Calculated properties

formula & space group & case & theory & remark & result \\
\hline
cyclic CCH$_{2}$CH$_{2}$CHCHCH$_{2}$CH$_{2}$CH adsorbed on the Ir(111) surface & - & - & RPBE//rev-vdW-DF2 & the same calculation in rev-vdW-DF2 missed its lab check & ΔE$_{f}$ [CH$_{4}$(g)/H$_{2}$(g) reference] 9.37 eV \\
β-Si3N4(0001) with 6.0 NH2 and 6.0 NH per nm² & - & Ga atom (in CH5GaN; bonded to N and C, and to 2 N of the surface) of the adsorbed product of the step N-GaMe2* + NH3 → N-GaMe(NH2)* + CH4 (earlier: GaMe3 binds at N-H and loses Me as CH4), coverage 0.67 per nm² & r2SCAN+rVV10 & the product may have lower forms & bond length d(Ga-N) 1.88 Å; bond length d(Ga-C) 1.99 Å; shortest Ga(adsorbate)–N(surface) bond length 1.94 Å; maximum bond length r$_{max}$(Ga–N_surf) 2.07 Å; vertical offset Δz from the highest non-H atom of the pre-adsorption surface 0.3 Å \\
bond scission of adsorbed CH$_{2}$CHCHCH$_{2}$ that gives CH$_{2}$CHCCH$_{2}$* and H* on rhodium (111) & - & - & harmonic transition-state theory on r2SCAN+rVV10//rev-vdW-DF2 & the same calculation in rev-vdW-DF2 missed its lab check on barriers; the slab's lower magnetic state isn't used & log10 of the forward rate constant in s⁻¹ at 200 °C 9.8; log10 of the forward rate constant in s⁻¹ at 300 °C 10.3; log10 of the forward rate constant in s⁻¹ at 400 °C 10.7; log10 of the reverse rate constant in s⁻¹ at 300 °C, per site at unit coverages 8.6; log10 of the reactive sticking coefficient at 300 °C 0.0 \\
wurtzite AlN & P63mc & vacancy of Al next to interstitial H, charge -1, spin 1/2, about Cs symmetry, nucleus: N with 4 Al at 1.89 to 1.90 Å, 2.88 Å from the atom with the most spin & r2SCAN on HSE06 geometries & in a test radical the isotropic part was over 25% off the all-electron value & ¹⁴N isotropic hyperfine coupling constant 4.55 MHz; ¹⁴N dipolar HFCC A$_{dip}$ (A∥ = A$_{iso}$ + 2A_dip) 2.29 MHz \\
octafluorocyclobutane adsorbed on a free monolayer of h-BN & - & coverage 0.74 per nm², intact & r2SCAN+rVV10 & - & minimum nonbonded F(ads)···B(surf) distance 3.00 Å \\
GeO$_{2}$ glass & - & reaction Ge-O + HF → Ge-F + H-O of one molecule with one Ge-O bond, at one 1.76 Å bond picked as typical, with the attacked Ge bonded to O at 1.75, O at 1.76, O at 1.77 and O at 1.77 Å, and the leaving O to 2 Ge at an angle of 126° to the bond & rev-vdW-DF2 on r2SCAN+rVV10 geometries & barely checked against measurements; a learned potential made the glass; probably about 0.2 eV too low, to judge by coupled cluster on molecules; the attacked bond doesn't fully break & TS energy (relative to the isolated molecule and bare glass) 0.49 eV; energy barrier relative to the most stable pre-reaction complex at the bond 0.99 eV \\
bare Mo(110) vs. amorphous Si$_{3}$N$_{4}$ (4.3 nm⁻² NH$_{2}$, 4.3 nm⁻² NH) & - & initial uptake of bis(acetylacetonato)dioxomolybdenum after the inhibitor acetic acid (100 Pa; a full layer wherever it stays), precursor at 10 Pa & transition-state theory on r2SCAN+rVV10 (no better than guessing on published processes) & this method missed its lab check on sticking probabilities; first steps on ideal surfaces, not a film's selectivity; one patch of a glass that a learned potential made; the slab has a lower form; this approach missed its lab check on selectivity; uptake on Si3N4 is rough & log10 of the uptake selectivity for Mo(110) over Si$_{3}$N$_{4}$ (ratio of rates) at 150 °C 19.1 \\
Ni$_{2}$Si & Pnma & free-standing 0.64 nm diameter [001] nanowire, 21 atoms per repeat, as Ni14Si7 & RPBE on rescaled r2SCAN geometries & this method missed its lab check on elements' work functions & Φ 4.52 eV \\
the gas-phase dissociative electron attachment e⁻ + tBuCl → CH3CCl(CH2)CH3 + H⁻ & - & parent molecule: tert-butyl chloride & r2SCAN-D4//ωB97X-D3(BJ) & not checked against measurements & 0 K thermochemical threshold energy 3.38 eV \\
incorporated water (one molecule, as H2O or two hydroxyls) in amorphous In-Ga-Zn-O with [In]:[Ga]:[Zn] = 3:2:1 & - & at a site beside a void where it rests at charge 0 as two hydroxyls, with O bonded to Ga at 1.96 Å, In at 2.11 Å, and O bonded to Ga at 2.01 Å, Zn at 2.15 Å, In at 2.28 Å & HISS & a learned potential made the glass; not checked against measurements, and a related check on crystals missed; one site in one model & ΔE(molecule → 2 OH) -0.89 eV \\
CH adlayer on the Si-terminated Mo$_{5}$Si$_{3}$(110) surface & - & 1.01 nm² cell & rev-vdW-DF2 & - & work function for an areal density of 8.0 adsorbates per nm² 4.21 eV; mean atoms-in-molecules (Bader) net charge per adsorbate at 8.0 per square nanometre -1.49 e \\
clean, flat (010) facet of CrB-structured YSi with Y termination & - & cut with its top layer 0.68 Å above the next (Si) layer, primitive surface cell & LAK + Boltzmann transport & the same calculation in r2SCAN missed its lab check on pure metals & 1 − p, with p the Fuchs specularity parameter (0 for specular reflection) 0.065; surface-scattering contribution to the resistivity–thickness product per surface, thick-film limit, averaged over current directions 3.55 μΩ cm nm; thickness-normalised excess resistivity Δρ·d for one surface of a thick film, current in the [001] direction 1.51 μΩ cm nm; thickness-normalised excess resistivity Δρ·d for one surface of a thick film, current in the [100] direction 5.61 μΩ cm nm; diffuse scattering fraction 1 - p before relaxation (0 for specular scattering) 0.066; (ρ − ρ$_{bulk}$)·d per surface of a thick film in the fully diffuse limit 54.80 μΩ cm nm \\
rutile TiO$_{2}$ with 2 Ti replaced by Ga and 1 oxygen vacancy in a supercell of 8 formula units & - & lowest arrangement found, (110) film clamped to the lattice of SnO2, space group P1 & PBEsol & not checked against measurements; for one orientation of the dopants & wavenumber of the lowest-lying optic mode at the Brillouin-zone centre (23-atom cell, no LO–TO splitting) 79 cm⁻¹; maximum zone-center optical frequency ω$_{max}$ for the 23-atom cell excluding LO-TO splitting 805 cm⁻¹ \\
Mo(CO)6 adsorbed on Si(100)-(2×1), with one Cl on each dimer atom & - & coverage 0.85 per nm², intact & r2SCAN+rVV10 & - & surface distortion energy 0.00 eV; adsorbate strain energy (distortion/interaction analysis) 0.00 eV; interaction energy between the distorted adsorbate and distorted surface -0.33 eV; nonlocal dispersion component of E$_{ads}$ -0.26 eV \\
H interstitial in amorphous In-Ga-Zn-O (In:Ga:Zn = 5:1:6) & - & - & HSE06 (relaxed in HSE06) & a learned potential made the glass; probably too shallow; leaves out levels buried in the valence band & standard deviation among sites of the filled Kohn-Sham level of hydrogen, charge state -1 0.12 eV \\
Y-doped wurtzite Al$_{0.67}$Sc$_{0.33}$N with Y on 16.7% of cation sites & - & (0001) film at -2% biaxial strain, one quasi-random Al24Sc16Y8N48 cell & r2SCAN & the same calculation in HSE06 missed its lab check & computed energy band gap (counting any defect levels) 3.26 eV \\
fluorinated α-Al$_{2}$O$_{3}$(0001) with 15.3 F/nm² & - & ligand transfer F* + NbCl5 → Cl* + NbFCl4, which hands Cl to a top Al atom (originally bonded to 3 O and 3 F), 1.37 nm² cell & RPBE//r2SCAN+rVV10 & not checked against measurements; a surface atom is also pulled from its site; the product has a lower form & ΔE$_{rxn}$ (separated reactants → separated products) 1.70 eV \\
neutral aqueous hydrolysis of Si(OH)$_{2}$F–OSiH$_{3}$ (a cluster mimicking SiO$_{2}$) at the Si–O bond & - & 3 further explicit waters, in pure water, associative path & LC-ωPBE-D3(BJ)/SMD//B3LYP-D4 & this method missed its lab check; in ωB97M-V/SMD it lies below a neighboring minimum, so is no barrier from that side & Gibbs free energy change from the isolated reactants to the second transition state (hydrogen transfer) at 25 °C 44.6 kJ mol⁻¹ \\
HfAl$_{2}$O$_{5}$ glass & - & reaction Al-O + HF → Al-F + H-O of one molecule with one Al-O bond, at one 1.84 Å bond picked as typical, with the attacked Al bonded to 6 O, and the leaving O to 3 Al at angles of 98° and 105° to the bond & PBE0-D3(BJ) on r2SCAN+rVV10 geometries & a learned potential made the glass & computed E$_{g}$(Γ) before the molecule arrives 6.57 eV \\
amorphous indium gallium zinc oxide with an atomic ratio of In:Ga:Zn = 2:1:2 & - & O atom (bonded to 1 In and 3 Zn; 3.66 Å from the defect) at an O vacancy holding one H (charge +1; as H on metal; the missing O was bonded to 2 In and 2 Zn; nearest metals In at 2.1 Å, In at 2.3 Å, Zn at 2.5 Å, Zn at 3.1 Å and In at 3.7 Å) & r2SCAN & not checked against measurements; a learned potential made the glass; without the cell's charged background, about 0.2 eV higher per unit of positive charge; with the core hole its sign may differ & initial-state contribution to the O 1s binding energy shift from the average over O atoms in the defect-free film 0.17 eV; initial-state oxygen 1s core-electron binding energy minus that of the same atom without the defect 0.35 eV \\
aqueous cleavage of the Si-H bond of Si(OSiH3)(SiH3)(OH)-H (a cluster model of silicon with oxygen) by F⁻ & - & 3 further explicit waters, etchant at 1 mol/L, associative path & ωB97M-V/SMD//B3LYP-D4 & this method missed its lab check & Gibbs free energy of association of the separated reactants into the reactant complex at 25 °C 25.1 kJ mol⁻¹; Gibbs free energy change at 25 °C from the separated reactants to transition state 1 (Si-F bond-forming step) 34.8 kJ mol⁻¹; Gibbs free energy of the intermediate (adduct) relative to the separated reactants at 25 °C 21.8 kJ mol⁻¹; relative Gibbs free energy of transition state 2 at 25 °C (Si–H bond cleavage plus 2 H transfers, separated reactants = 0) 67.0 kJ mol⁻¹; Gibbs free energy of the product complex relative to the separated reactants at 25 °C -71.3 kJ mol⁻¹ \\
low-density a-InGaZnO$_{4}$ (ρ = 5.24 g/cm³) & - & O atom (bonded to 3 Zn; 2.98 Å from the defect) at an O vacancy (charge 0; the missing O was bonded to 1 In, 1 Ga and 1 Zn; nearest metals Ga at 1.5 Å, Zn at 1.7 Å, In at 2.3 Å, Zn at 3.0 Å and Zn at 3.2 Å) & r2SCAN & not checked against measurements; a learned potential made the glass; the structure isn't a minimum in HSE06; with the core hole its sign may differ & initial-state contribution to the O 1s binding energy shift from the average over O atoms in the defect-free film -0.44 eV; initial-state oxygen 1s core-electron binding energy minus that of the same atom without the defect -0.02 eV \\
rutile SnO$_{2}$ & - & Al–vacancy complex (AlSn–VO), charge +2, spin 1/2, about Cs symmetry, nucleus: Sn with 6 O at 2.04 to 2.13 Å, 4.61 Å from the atom with the most spin, mean of 2 alike & r2SCAN on HSE06 geometries & the isotropic part lacks core polarization & ¹¹⁹Sn isotropic hyperfine parameter 47.8 MHz; anisotropic ¹¹⁹Sn hyperfine coupling constant b (A∥ = a + 2b) -1.80 MHz \\
W(110) (clean surface) & - & ordered monolayer of the phosphonic acid C18H39O3P (R-PO(OH)2 → RPO3* + H2, R = octadecyl), 4.72 molecules per nm², 1 per cell & rev-vdW-DF2 & this kind of calculation missed its lab check; such tilts were far too large & polar angle of the tail axis measured from the substrate normal 34 ° \\